Simulation summary

PET-OMat-S (machine-learned potential) run on Sr2Cr3O5 (Cmmm) finished: mean atomic volume = 15 Å³ per atom